Formula, Space group, Case, measured, Functional, Remark, γ_surf [J/m2]
NbRh, No. 123, "(110) surface, slab thickness = 8.0 Å", -, optB88-vdW, doubtful: it includes the strain energy of another functional's geometry, 2.63
α-Zr, No. 194, "(11-20) surface, slab thickness = 4.8 Å", "Zr (α (hcp), P63/mmc): mean surface energy 1.9 J/m²", DFT-LDA, doubtful: it includes the strain energy of another functional's geometry, 1.92
C14 Mg2Y, P63/mmc, "(10-10) surface, 5.2 Å film", -, PET-OMat-S (machine-learned potential), -, 0.83
cubic ZnS, -, "(110) surface, slab thickness = 15.1 Å", -, PET-OMAD-S (machine-learned potential), -, 0.51
Pd, No. 225, "(311) surface, slab thickness = 10.5 Å", "Pd (fcc, Fm-3m): mean surface energy 2.1 J/m²", DFT (PBEsol), -, 1.95
NbSiAs, No. 129, "(100) surface, slab thickness = 10.4 Å", -, DFT-LDA, doubtful: it includes the strain energy of another functional's geometry, 2.18
Sc3In2GaN6, No. 12, "(100) surface, slab thickness = 9.7 Å", -, SevenNet-l3i5 (machine-learned potential), -, 1.49
InGaO3, No. 148, "(0001) surface, slab thickness = 9.4 Å", -, vdW-DF-C09, doubtful: it includes the strain energy of another functional's geometry, 1.44
ordered Ge0.5SiSn0.5C, No. 8, "(010) surface, slab thickness = 5.2 Å", -, DFT (PBEsol), doubtful: it includes the strain energy of another functional's geometry, 1.55
ordered NiGe0.5Si0.5, No. 26, "(010) surface, slab thickness = 5.7 Å", -, DFT (PBEsol), -, 2.22
beta-FeB, Pnma, "(010) surface, 8.8 Å film", -, DFT (PBE), -, 3.08
WMo2, No. 69, "(001) surface, slab thickness = 6.6 Å", -, DFT (PBEsol), -, 3.24